Simulation summary

tetragonal Nb4W5Mo (#123), ε_[100] = -1.6%, uniaxial; PBEsol; atomic volume: 16.2 Å^3/atom